We ran HSE on Tc on Zr's site in monoclinic ZrO2 [P21/c] (charge -3, spin 1, about C1 symmetry, nucleus: Zr with 7 O at 2.13 to 2.30 Å and 1 Tc at 2.71 Å, 2.71 Å from the atom with the most spin) (remark: not checked against measurements; this charge is never the stable one; the ground state is unsure) and found that its quadrupolar coupling constant of ⁹¹Zr is 27.5 MHz and its nuclear quadrupole coupling asymmetry η is 0.70.